Simulation summary

We ran N12 on TiCoIrCu (space group P4_222) (remark: doubtful: it includes the strain energy of another functional's geometry) and found that its ΔH_f is -0.3 eV atom⁻¹.

We ran hybrid DFT (HSE06) on Cs2GeBr3Cl2I (space group Cm) (remark: doubtful: it includes the strain energy of another functional's geometry) and found that its ΔH_f is -1.3 eV atom⁻¹.

When YCuGa (space group C2/m) is calculated with BEEF-vdW, the ΔH_f is -0.5 eV atom⁻¹.

When AlNi7 (space group P2/m) is calculated with DFT-PBEsol, the ΔH_f is -0.2 eV atom⁻¹.